Computed values

Q: What does r2SCAN with spin–orbit coupling + Boltzmann transport with a constant relaxation time give for hexagonal Al₃Hf₄ (space group P6/mmm, #191) (cell and coordinates from the r²SCAN meta-GGA) (remark: the same calculation in r2SCAN missed its lab check on Hall coefficients for a constant mean free path; the mean Hall coefficient's sign depends on the scattering that is assumed; so anisotropic that a polycrystal's value can lie far from the mean)?
A: The ordinary RH (B ∥ a, B → 0, 295 K) is 4.12 ×10⁻¹⁰ m³/C, the ordinary part of the weak-field Hall coefficient at 295 K for H//c (RH < 0 if electron-like) is -7.89 ×10⁻¹⁰ m³/C and the direction-averaged initial slope dρ_H/dB of the ordinary Hall resistivity at 295 K (negative if electron-like) is 0.118 ×10⁻¹⁰ m³/C.

Q: What does r2SCAN with spin–orbit coupling + Boltzmann transport with a constant relaxation time give for YAu2Si2 (space group I4/mmm) (r2SCAN structure) (remark: the same calculation in r2SCAN missed its lab check on Hall coefficients for a constant mean free path)?
A: The ordinary RH (B ∥ a, B → 0, 295 K) is 1.93 ×10⁻¹⁰ m³/C, the ordinary part of the weak-field Hall coefficient at 295 K for H//c (RH < 0 if electron-like) is 0.779 ×10⁻¹⁰ m³/C and the direction-averaged initial slope dρ_H/dB of the ordinary Hall resistivity at 295 K (negative if electron-like) is 1.54 ×10⁻¹⁰ m³/C.

Task: estimate the LAK + Boltzmann transport with a constant mean free path result for orthorhombic PtLuGe (space group Pnma, #62) (r2SCAN-relaxed structure, b < a < c) (remark: the same calculation in r2SCAN missed its lab check; so anisotropic that a polycrystal's value can lie far from the mean).
Answer: ordinary RH (B ∥ a, B → 0, 295 K) 3.28 ×10⁻¹⁰ m³/C, 295 K ordinary Hall coeff. (low field, B along b, − for electrons, + for holes) 1.54 ×10⁻¹⁰ m³/C, ordinary part of the weak-field Hall coefficient at 295 K for H//c (RH < 0 if electron-like) 2.25 ×10⁻¹⁰ m³/C and direction-averaged initial slope dρ_H/dB of the ordinary Hall resistivity at 295 K (negative if electron-like) 2.36 ×10⁻¹⁰ m³/C

Task: estimate the r2SCAN + Boltzmann transport with a constant mean free path result for beta-LiSn (space group I41/amd) (r2SCAN structure) (remark: this method missed its lab check).
Answer: ordinary RH (B ∥ a, B → 0, 295 K) 6.33 ×10⁻¹⁰ m³/C, ordinary part of the weak-field Hall coefficient at 295 K for H//c (RH < 0 if electron-like) 2.08 ×10⁻¹⁰ m³/C and direction-averaged initial slope dρ_H/dB of the ordinary Hall resistivity at 295 K (negative if electron-like) 4.92 ×10⁻¹⁰ m³/C

Q: What does r2SCAN + Boltzmann transport with a constant mean free path give for rhombohedral Be₃Nb (space group R3̄m, #166) (cell and coordinates from the r²SCAN meta-GGA) (remark: this method missed its lab check)?
A: The ordinary RH (B ∥ a, B → 0, 295 K) is -4.53 ×10⁻¹⁰ m³/C, the ordinary part of the weak-field Hall coefficient at 295 K for H//c (RH < 0 if electron-like) is -3.47 ×10⁻¹⁰ m³/C and the direction-averaged initial slope dρ_H/dB of the ordinary Hall resistivity at 295 K (negative if electron-like) is -4.18 ×10⁻¹⁰ m³/C.

Task: estimate the r2SCAN + Boltzmann transport with a constant relaxation time result for tetragonal Zn₁₂Sc (space group I4/mmm, #139) (cell and coordinates from the r²SCAN meta-GGA) (remark: this method missed its lab check on Hall coefficients for a constant mean free path; the mean Hall coefficient's sign depends on the scattering that is assumed).
Answer: ordinary RH (B ∥ a, B → 0, 295 K) -2.69 ×10⁻¹⁰ m³/C, ordinary part of the weak-field Hall coefficient at 295 K for H//c (RH < 0 if electron-like) 0.812 ×10⁻¹⁰ m³/C and direction-averaged initial slope dρ_H/dB of the ordinary Hall resistivity at 295 K (negative if electron-like) -1.52 ×10⁻¹⁰ m³/C

Task: estimate the PBEsol + Boltzmann transport with electron-phonon scattering result for L12 Ga₃Sc (remark: the same calculation in r2SCAN missed its lab check on Hall coefficients for a constant mean free path).
Answer: low-field Hall coefficient R0 at T = 295 K -2.65 ×10⁻¹⁰ m³/C and phonon-limited Hall mobility μH at 295 K 22 cm²/Vs

Q: What does LAK + Boltzmann transport with a constant relaxation time give for LaBi (space group Fm-3m) (r2SCAN structure) (remark: the same calculation in r2SCAN missed its lab check on Hall coefficients for a constant mean free path; without dispersion, so weakly bound layers or chains may lie too far apart; its Fermi surface is small, so slight doping could change this greatly; the mean Hall coefficient's sign depends on the scattering that is assumed)?
A: The low-field Hall coefficient R0 at T = 295 K is -52.3 ×10⁻¹⁰ m³/C.

Task: estimate the PBEsol + Boltzmann transport with a constant mean free path result for AlTa₂C MAX phase (cell and coordinates from the r²SCAN meta-GGA) (remark: the same calculation in r2SCAN missed its lab check; so anisotropic that a polycrystal's value can lie far from the mean).
Answer: ordinary RH (B ∥ a, B → 0, 295 K) -3.40 ×10⁻¹⁰ m³/C, ordinary part of the weak-field Hall coefficient at 295 K for H//c (RH < 0 if electron-like) -1.39 ×10⁻¹⁰ m³/C and direction-averaged initial slope dρ_H/dB of the ordinary Hall resistivity at 295 K (negative if electron-like) -2.73 ×10⁻¹⁰ m³/C

Q: What does HSE06 + Boltzmann transport with a constant relaxation time give for monoclinic Au₂Ni₄Si₇ (space group C2/m, #12) (structure optimized with r2SCAN, axes chosen so that a > c > b) (remark: the same calculation in r2SCAN missed its lab check on Hall coefficients for a constant mean free path; so anisotropic that a polycrystal's value can lie far from the mean)?
A: The direction-averaged initial slope dρ_H/dB of the ordinary Hall resistivity at 295 K (negative if electron-like) is 7.91 ×10⁻¹⁰ m³/C.

Task: estimate the HSE06 + Boltzmann transport with a constant mean free path result for LaNi2Ge2 (space group I4/mmm) (r2SCAN structure) (remark: the same calculation in r2SCAN missed its lab check).
Answer: ordinary RH (B ∥ a, B → 0, 295 K) 2.17 ×10⁻¹⁰ m³/C, ordinary part of the weak-field Hall coefficient at 295 K for H//c (RH < 0 if electron-like) -1.09 ×10⁻¹⁰ m³/C and direction-averaged initial slope dρ_H/dB of the ordinary Hall resistivity at 295 K (negative if electron-like) 1.09 ×10⁻¹⁰ m³/C

Q: What does HSE06 + Boltzmann transport with a constant mean free path give for orthorhombic NiScB₄ (space group Pbam, #55) (r²SCAN meta-GGA geometry, axes labelled b, a, c from longest to shortest) (remark: the same calculation in r2SCAN missed its lab check; the mean Hall coefficient's sign depends on the scattering that is assumed; so anisotropic that a polycrystal's value can lie far from the mean)?
A: The ordinary RH (B ∥ a, B → 0, 295 K) is -4.22 ×10⁻¹⁰ m³/C, the 295 K ordinary Hall coeff. (low field, B along b, − for electrons, + for holes) is -4.04 ×10⁻¹⁰ m³/C, the ordinary part of the weak-field Hall coefficient at 295 K for H//c (RH < 0 if electron-like) is 1.35 ×10⁻¹⁰ m³/C and the direction-averaged initial slope dρ_H/dB of the ordinary Hall resistivity at 295 K (negative if electron-like) is -2.30 ×10⁻¹⁰ m³/C.

Task: estimate the LAK + Boltzmann transport with a constant mean free path result for tetragonal Pd₂LaSi₂ (space group I4/mmm, #139) (cell and coordinates from the r²SCAN meta-GGA) (remark: the same calculation in r2SCAN missed its lab check).
Answer: ordinary RH (B ∥ a, B → 0, 295 K) 1.57 ×10⁻¹⁰ m³/C, ordinary part of the weak-field Hall coefficient at 295 K for H//c (RH < 0 if electron-like) -1.53 ×10⁻¹⁰ m³/C and direction-averaged initial slope dρ_H/dB of the ordinary Hall resistivity at 295 K (negative if electron-like) 0.541 ×10⁻¹⁰ m³/C

Q: What does PBEsol + Boltzmann transport with a constant relaxation time give for tetragonal PdLiH (space group P4/mmm, #123) (cell and coordinates from the r²SCAN meta-GGA) (remark: the same calculation in r2SCAN missed its lab check on Hall coefficients for a constant mean free path; a component's sign depends on the scattering that is assumed)?
A: The ordinary RH (B ∥ a, B → 0, 295 K) is -1.58 ×10⁻¹⁰ m³/C, the ordinary part of the weak-field Hall coefficient at 295 K for H//c (RH < 0 if electron-like) is 2.89 ×10⁻¹⁰ m³/C and the direction-averaged initial slope dρ_H/dB of the ordinary Hall resistivity at 295 K (negative if electron-like) is -0.093 ×10⁻¹⁰ m³/C.

Q: What does r2SCAN + Boltzmann transport with a constant mean free path give for LaPdP (space group P63/mmc) (r2SCAN structure) (remark: this method missed its lab check; the mean Hall coefficient's sign depends on the scattering that is assumed; the bands' parts of the mean Hall coefficient nearly cancel, so unequal scattering could change even its sign; so anisotropic that a polycrystal's value can lie far from the mean)?
A: The ordinary RH (B ∥ a, B → 0, 295 K) is -14.7 ×10⁻¹⁰ m³/C, the ordinary part of the weak-field Hall coefficient at 295 K for H//c (RH < 0 if electron-like) is -1.55 ×10⁻¹⁰ m³/C and the direction-averaged initial slope dρ_H/dB of the ordinary Hall resistivity at 295 K (negative if electron-like) is -10.3 ×10⁻¹⁰ m³/C.

Q: What does PBEsol + Boltzmann transport with a constant relaxation time give for famatinite-type Cu₃AsSe₄ (cell and coordinates from the r²SCAN meta-GGA) (remark: the same calculation in r2SCAN missed its lab check on Hall coefficients for a constant mean free path; a component's sign depends on the scattering that is assumed)?
A: The ordinary RH (B ∥ a, B → 0, 295 K) is 4.78 ×10⁻¹⁰ m³/C, the ordinary part of the weak-field Hall coefficient at 295 K for H//c (RH < 0 if electron-like) is 0.559 ×10⁻¹⁰ m³/C and the direction-averaged initial slope dρ_H/dB of the ordinary Hall resistivity at 295 K (negative if electron-like) is 3.37 ×10⁻¹⁰ m³/C.

Q: What does PBEsol + Boltzmann transport with electron-phonon scattering give for AlB2-type TiB₂ (remark: the same calculation in r2SCAN missed its lab check on Hall coefficients for a constant mean free path)?
A: The ordinary RH (B ∥ a, B → 0, 295 K) is -33.7 ×10⁻¹⁰ m³/C, the ordinary part of the weak-field Hall coefficient at 295 K for H//c (RH < 0 if electron-like) is -22.5 ×10⁻¹⁰ m³/C, the direction-averaged initial slope dρ_H/dB of the ordinary Hall resistivity at 295 K (negative if electron-like) is -29.9 ×10⁻¹⁰ m³/C and the μ_Hall (295 K, e-ph scattering only, from direction-averaged quantities) is 480 cm²/Vs.

Q: What does HSE06 + Boltzmann transport with a constant relaxation time give for LuPtIn (space group P-62m) (r2SCAN structure) (remark: the same calculation in r2SCAN missed its lab check on Hall coefficients for a constant mean free path; so anisotropic that a polycrystal's value can lie far from the mean)?
A: The ordinary RH (B ∥ a, B → 0, 295 K) is 2.27 ×10⁻¹⁰ m³/C, the ordinary part of the weak-field Hall coefficient at 295 K for H//c (RH < 0 if electron-like) is 11.8 ×10⁻¹⁰ m³/C and the direction-averaged initial slope dρ_H/dB of the ordinary Hall resistivity at 295 K (negative if electron-like) is 5.45 ×10⁻¹⁰ m³/C.

Task: estimate the r2SCAN + Boltzmann transport with a constant relaxation time result for C15 LaRh2 (space group Fd-3m) (r2SCAN structure) (remark: this method missed its lab check on Hall coefficients for a constant mean free path).
Answer: low-field Hall coefficient R0 at T = 295 K 2.40 ×10⁻¹⁰ m³/C

Task: estimate the PBEsol + Boltzmann transport with a constant mean free path result for anti-ThCr2Si2-type BiLa₂O₂ (cell and coordinates from the r²SCAN meta-GGA) (remark: the same calculation in r2SCAN missed its lab check; so anisotropic that a polycrystal's value can lie far from the mean; numerically unsure, as it hardly conducts in one direction).
Answer: ordinary RH (B ∥ a, B → 0, 295 K) 5.56 ×10⁻¹⁰ m³/C, ordinary part of the weak-field Hall coefficient at 295 K for H//c (RH < 0 if electron-like) -0.007 ×10⁻¹⁰ m³/C and direction-averaged initial slope dρ_H/dB of the ordinary Hall resistivity at 295 K (negative if electron-like) 3.70 ×10⁻¹⁰ m³/C

Q: What does PBEsol + Boltzmann transport with a constant relaxation time give for Pd5Bi2 (space group C2/m) (r2SCAN structure, axes b < c < a) (remark: the same calculation in r2SCAN missed its lab check on Hall coefficients for a constant mean free path)?
A: The direction-averaged initial slope dρ_H/dB of the ordinary Hall resistivity at 295 K (negative if electron-like) is 0.772 ×10⁻¹⁰ m³/C.

Task: estimate the HSE06 + Boltzmann transport with a constant relaxation time result for T2-V₅SiB₂ (cell and coordinates from the r²SCAN meta-GGA) (remark: the same calculation in r2SCAN missed its lab check on Hall coefficients for a constant mean free path).
Answer: ordinary RH (B ∥ a, B → 0, 295 K) 4.54 ×10⁻¹⁰ m³/C, ordinary part of the weak-field Hall coefficient at 295 K for H//c (RH < 0 if electron-like) 8.45 ×10⁻¹⁰ m³/C and direction-averaged initial slope dρ_H/dB of the ordinary Hall resistivity at 295 K (negative if electron-like) 5.85 ×10⁻¹⁰ m³/C

Q: What does PBEsol + Boltzmann transport with a constant mean free path give for C14 Laves phase BaNa₂ (space group P6₃/mmc, #194) (cell and coordinates from the r²SCAN meta-GGA) (remark: the same calculation in r2SCAN missed its lab check; a lower, magnetic state may exist)?
A: The ordinary RH (B ∥ a, B → 0, 295 K) is -17.0 ×10⁻¹⁰ m³/C, the ordinary part of the weak-field Hall coefficient at 295 K for H//c (RH < 0 if electron-like) is -6.16 ×10⁻¹⁰ m³/C and the direction-averaged initial slope dρ_H/dB of the ordinary Hall resistivity at 295 K (negative if electron-like) is -13.4 ×10⁻¹⁰ m³/C.

Q: What does PBEsol + Boltzmann transport with a constant mean free path give for CaAuSn (space group Imm2) (r2SCAN structure, axes a < b < c) (remark: the same calculation in r2SCAN missed its lab check; a component's sign depends on the scattering that is assumed; so anisotropic that a polycrystal's value can lie far from the mean)?
A: The ordinary RH (B ∥ a, B → 0, 295 K) is -4.85 ×10⁻¹⁰ m³/C, the 295 K ordinary Hall coeff. (low field, B along b, − for electrons, + for holes) is 14.3 ×10⁻¹⁰ m³/C, the ordinary part of the weak-field Hall coefficient at 295 K for H//c (RH < 0 if electron-like) is -6.63 ×10⁻¹⁰ m³/C and the direction-averaged initial slope dρ_H/dB of the ordinary Hall resistivity at 295 K (negative if electron-like) is 0.958 ×10⁻¹⁰ m³/C.

Q: What does r2SCAN with spin–orbit coupling + Boltzmann transport with a constant mean free path give for La2Ni5C3 (space group P4/mbm) (r2SCAN structure) (remark: the same calculation in r2SCAN missed its lab check)?
A: The ordinary RH (B ∥ a, B → 0, 295 K) is 32.2 ×10⁻¹⁰ m³/C, the ordinary part of the weak-field Hall coefficient at 295 K for H//c (RH < 0 if electron-like) is 54.8 ×10⁻¹⁰ m³/C and the direction-averaged initial slope dρ_H/dB of the ordinary Hall resistivity at 295 K (negative if electron-like) is 39.7 ×10⁻¹⁰ m³/C.

Task: estimate the HSE06 + Boltzmann transport with a constant relaxation time result for Li3Ga2 (space group R-3m) (r2SCAN structure) (remark: the same calculation in r2SCAN missed its lab check on Hall coefficients for a constant mean free path).
Answer: ordinary RH (B ∥ a, B → 0, 295 K) 1.52 ×10⁻¹⁰ m³/C, ordinary part of the weak-field Hall coefficient at 295 K for H//c (RH < 0 if electron-like) 5.62 ×10⁻¹⁰ m³/C and direction-averaged initial slope dρ_H/dB of the ordinary Hall resistivity at 295 K (negative if electron-like) 2.89 ×10⁻¹⁰ m³/C

Q: What does HSE06 + Boltzmann transport with a constant relaxation time give for rhombohedral Tl₂Rh₃S₂ (space group R3̄m, #166) (cell and coordinates from the r²SCAN meta-GGA) (remark: the same calculation in r2SCAN missed its lab check on Hall coefficients for a constant mean free path)?
A: The ordinary RH (B ∥ a, B → 0, 295 K) is 4.54 ×10⁻¹⁰ m³/C, the ordinary part of the weak-field Hall coefficient at 295 K for H//c (RH < 0 if electron-like) is 10.2 ×10⁻¹⁰ m³/C and the direction-averaged initial slope dρ_H/dB of the ordinary Hall resistivity at 295 K (negative if electron-like) is 6.41 ×10⁻¹⁰ m³/C.

Q: What does HSE06 + Boltzmann transport with a constant relaxation time give for antiperovskite PbSc₃B (cell and coordinates from the r²SCAN meta-GGA) (remark: the same calculation in r2SCAN missed its lab check on Hall coefficients for a constant mean free path; the mean Hall coefficient's sign depends on the scattering that is assumed)?
A: The low-field Hall coefficient R0 at T = 295 K is -43.3 ×10⁻¹⁰ m³/C.

Task: estimate the LAK + Boltzmann transport with a constant relaxation time result for orthorhombic V₂C (at the r2SCAN equilibrium geometry, lattice constants ordered a < c < b) (remark: the same calculation in r2SCAN missed its lab check on Hall coefficients for a constant mean free path).
Answer: ordinary RH (B ∥ a, B → 0, 295 K) 7.94 ×10⁻¹⁰ m³/C, 295 K ordinary Hall coeff. (low field, B along b, − for electrons, + for holes) 0.427 ×10⁻¹⁰ m³/C, ordinary part of the weak-field Hall coefficient at 295 K for H//c (RH < 0 if electron-like) 4.44 ×10⁻¹⁰ m³/C and direction-averaged initial slope dρ_H/dB of the ordinary Hall resistivity at 295 K (negative if electron-like) 4.27 ×10⁻¹⁰ m³/C

Q: What does HSE06 + Boltzmann transport with a constant mean free path give for orthorhombic Ga₉Pt₂Y₃ (space group Immm, #71) (crystal structure from r²SCAN, cell edges a, b, c in order of increasing length) (remark: the same calculation in r2SCAN missed its lab check; a component's sign depends on the scattering that is assumed; so anisotropic that a polycrystal's value can lie far from the mean)?
A: The ordinary RH (B ∥ a, B → 0, 295 K) is 5.24 ×10⁻¹⁰ m³/C, the 295 K ordinary Hall coeff. (low field, B along b, − for electrons, + for holes) is 1.45 ×10⁻¹⁰ m³/C, the ordinary part of the weak-field Hall coefficient at 295 K for H//c (RH < 0 if electron-like) is -0.849 ×10⁻¹⁰ m³/C and the direction-averaged initial slope dρ_H/dB of the ordinary Hall resistivity at 295 K (negative if electron-like) is 1.95 ×10⁻¹⁰ m³/C.

Task: estimate the LAK + Boltzmann transport with a constant relaxation time result for orthorhombic NiYGe₂ (space group Cmcm, #63) (at the r2SCAN equilibrium geometry, lattice constants ordered a < c < b) (remark: the same calculation in r2SCAN missed its lab check on Hall coefficients for a constant mean free path; a component's sign depends on the scattering that is assumed).
Answer: ordinary RH (B ∥ a, B → 0, 295 K) 4.58 ×10⁻¹⁰ m³/C, 295 K ordinary Hall coeff. (low field, B along b, − for electrons, + for holes) 0.327 ×10⁻¹⁰ m³/C, ordinary part of the weak-field Hall coefficient at 295 K for H//c (RH < 0 if electron-like) 1.20 ×10⁻¹⁰ m³/C and direction-averaged initial slope dρ_H/dB of the ordinary Hall resistivity at 295 K (negative if electron-like) 2.04 ×10⁻¹⁰ m³/C

Q: What does HSE06 + Boltzmann transport with a constant mean free path give for alpha′-Ag3In (space group Pm-3m) (r2SCAN structure) (remark: the same calculation in r2SCAN missed its lab check)?
A: The low-field Hall coefficient R0 at T = 295 K is -0.027 ×10⁻¹⁰ m³/C.